First-principles data

- Sn6S5Se (P2/m, monoclinic): SevenNet-0 (machine-learned potential) lowest optical phonon at the zone centre (negative if imaginary) -97.40 cm⁻¹
- TaWCN (P3m1, trigonal): SevenNet-0 (machine-learned potential) lowest optical phonon at the zone centre (negative if imaginary) 38.35 cm⁻¹
- WTe2, ultrathin sheet: Stillinger-Weber (force field) lowest optical phonon at the zone centre (negative if imaginary) 111.2 cm⁻¹
- Mo4Cr3N7 (C2/m, monoclinic): SevenNet-l3i5 (machine-learned potential) lowest optical phonon at the zone centre (negative if imaginary) -219.6 cm⁻¹
- C (Fmmm, orthorhombic), +2% uniaxial strain parallel to [100]: rev-vdW-DF2 lowest optical phonon at the zone centre (negative if imaginary) 855.4 cm⁻¹
- TlGaPAs (Pmm2, orthorhombic), +1% uniaxial strain parallel to [001]: LDA lowest optical phonon at the zone centre (negative if imaginary) 50.38 cm⁻¹
- Hg2O (Pn-3m, cubic), in the Ag2O lattice: r2SCAN lowest optical phonon at the zone centre (negative if imaginary) -104.8 cm⁻¹
- Fe4C2AsCl (P-6m2, hexagonal): SevenNet-0 (machine-learned potential) lowest optical phonon at the zone centre (negative if imaginary) -155.5 cm⁻¹
- zuktamrurite (FeP2), +1.5% isotropic strain within the (001) plane: MACE-MPA-0 (machine-learned potential) lowest optical phonon at the zone centre (negative if imaginary) 202.3 cm⁻¹
- NiCu2 (Fm-3m): PBE lowest optical phonon at the zone centre (negative if imaginary) 176.5 cm⁻¹
- L10 NiFe (P4/mmm, tetragonal), at a pressure of 6 GPa: PBEsol lowest optical phonon at the zone centre (negative if imaginary) 221.5 cm⁻¹
- W2Mo (P-3m1, trigonal), +1.5% isotropic strain within the (0001) plane: PET-MAD-S 1.6 (machine-learned potential) lowest optical phonon at the zone centre (negative if imaginary) 154.0 cm⁻¹
- K2HgF4 (I4/mmm, tetragonal): PBEsol lowest optical phonon at the zone centre (negative if imaginary) -66.04 cm⁻¹, mean electronic relative permittivity 2.483, long-wavelength refractive index (mean over directions) 1.576, birefringence (extraordinary less ordinary index) -0.074
- ZrAgZnC2 (I-4m2), -0.8% biaxial strain in the (001) plane: PET-OMAD-S (machine-learned potential) lowest optical phonon at the zone centre (negative if imaginary) 68.91 cm⁻¹
- 1T-TaSe2 (P-3m1, trigonal), -4.5% biaxial strain in (0001), no Poisson relaxation: PBE+D3(BJ) lowest optical phonon at the zone centre (negative if imaginary) 161.2 cm⁻¹
- MgCdHgSe3 (P3m1, trigonal): PET-MAD-S 1.6 (machine-learned potential) lowest optical phonon at the zone centre (negative if imaginary) 24.77 cm⁻¹
- La2Ag4SnGa (R-3m, rhombohedral): PET-MAD-S 1.6 (machine-learned potential) lowest optical phonon at the zone centre (negative if imaginary) 28.94 cm⁻¹
- Ge3Si (R3m, rhombohedral): PW91 lowest optical phonon at the zone centre (negative if imaginary) 67.58 cm⁻¹
- Cd2ZnS2Se (I-4m2, tetragonal), +1% isotropic strain within the (001) plane: Stillinger-Weber (force field) lowest optical phonon at the zone centre (negative if imaginary) 85.04 cm⁻¹
- ZrTaWSi6 (P2): PET-OMAD-S (machine-learned potential) lowest optical phonon at the zone centre (negative if imaginary) 119.8 cm⁻¹
- hexagonal diamond Si (P63/mmc), +3.6% biaxial strain in the (0001) plane: r2SCAN lowest optical phonon at the zone centre (negative if imaginary) 109.3 cm⁻¹
- ScLaBiFeO6 (R3): SevenNet-l3i5+D3(BJ) (machine-learned potential) lowest optical phonon at the zone centre (negative if imaginary) 90.10 cm⁻¹
- Bi, ultrathin sheet: rev-vdW-DF2 lowest optical phonon at the zone centre (negative if imaginary) 112.3 cm⁻¹
- NiAs-type NiSb, -2% uniaxial strain parallel to [0001]: PBEsol lowest optical phonon at the zone centre (negative if imaginary) 131.7 cm⁻¹
- Nb2C (P-3m1, trigonal), +0.5% isotropic strain within the (0001) plane: MACE-MPA-0 (machine-learned potential) lowest optical phonon at the zone centre (negative if imaginary) 151.5 cm⁻¹
- CuMnSe2 (P3m1): PET-OMat-S (machine-learned potential) lowest optical phonon at the zone centre (negative if imaginary) 40.15 cm⁻¹
- GaAlPBi (Pmm2, orthorhombic): PBE lowest optical phonon at the zone centre (negative if imaginary) 58.38 cm⁻¹
- Fe2CoPdNi4 (C2/m, monoclinic): EAM (force field) lowest optical phonon at the zone centre (negative if imaginary) 97.85 cm⁻¹
- Cu2InAlO5 (P63/mmc, hexagonal): MACE-MPA-0 (machine-learned potential) lowest optical phonon at the zone centre (negative if imaginary) 29.23 cm⁻¹
- GaBAs2 (P-4m2): PBEsol lowest optical phonon at the zone centre (negative if imaginary) 108.9 cm⁻¹
- WS3 (Pm-3m), +3% biaxial strain in the (001) plane: GFN1-xTB (tight binding) lowest optical phonon at the zone centre (negative if imaginary) -130.3 cm⁻¹
- KAgPdBr4 (Pmmm, orthorhombic): PBE lowest optical phonon at the zone centre (negative if imaginary) -36.12 cm⁻¹